Simulation summary

| crystal | case | method | remark | E(+5/+4) − E_V, with E_V of amorphous InGaZnO4 [eV] |
|---|---|---|---|---|
| C replacing O, plus added H, near the interface of an amorphous SiO2 layer on amorphous InGaZnO4 | 2.5 Å into the a-InGaZnO4 from interface 2 | HISS | one site in one model; one charge is only metastable; the glass itself may hold the carrier; the passivant doesn't stay bonded at the defect; includes a wider rearrangement of the stack; an unsure charge correction; its depth differs with its charge; the same calculation in HSE06 missed its lab check | 4.10 |